DFT results

Crystal, Functional, Remark, Result
"TiC on nitride planes Al·Al·Al·Al·Al·Al·Al·Al·Al·Al·Al on GaN at +0% strain, In in channel plane 4", PBE, planes in order from the GaN, ns 14.3 10¹²/cm²; mean energy barrier height 2.23 eV; min. buckling of a nitride atomic layer 0.58 angstrom; depth of the two-dimensional electron system (2DES) 8.03 angstrom; subband level spacing ΔE_sub 0.980 eV
"NbN on GaN with an interlayer of nine aluminum nitride planes followed by one indium nitride plane (strain −1%, indium in plane no. 5 of the channel)", LDA, planes in order from the GaN, ns 16.6 10¹²/cm²; mean energy barrier height 2.17 eV; min. buckling of a nitride atomic layer 0.56 angstrom; depth of the two-dimensional electron system (2DES) 9.77 angstrom; subband level spacing ΔE_sub 0.921 eV
"TiN-gated GaN with a 10-monolayer nitride barrier (layer sequence 8×Al, 2×Ga) and In in channel monolayer 2 at strain ε = −1%", LDA, planes in order from the GaN, ns 15.7 10¹²/cm²; mean energy barrier height 2.02 eV; min. buckling of a nitride atomic layer 0.56 angstrom; depth of the two-dimensional electron system (2DES) 3.49 angstrom; subband level spacing ΔE_sub 0.932 eV
"−2%-strained AlN/GaN heterojunction with a 14 ML barrier, a top contact of HfN and In incorporated in channel plane 2", PBE, planes in order from the GaN, ns 42.5 10¹²/cm²; min. buckling of a nitride atomic layer 0.60 angstrom; depth of the two-dimensional electron system (2DES) 3.68 angstrom; subband level spacing ΔE_sub 1.06 eV
Zr on nitride planes Al·Al·Al·Al·Al·Ga·Ga·Ga·Ga·Ga on GaN at +0.5% strain, LDA, planes in order from the GaN, ns 11.8 10¹²/cm²; mean energy barrier height 1.20 eV; min. buckling of a nitride atomic layer 0.54 angstrom; depth of the two-dimensional electron system (2DES) 13.5 angstrom; subband level spacing ΔE_sub 0.298 eV
NbC/(AlN)_14/GaN stack (ε = −2%), PBE, planes in order from the GaN, ns 19.7 10¹²/cm²; mean energy barrier height 1.88 eV; min. buckling of a nitride atomic layer 0.61 angstrom; depth of the two-dimensional electron system (2DES) 12.2 angstrom; subband level spacing ΔE_sub 0.333 eV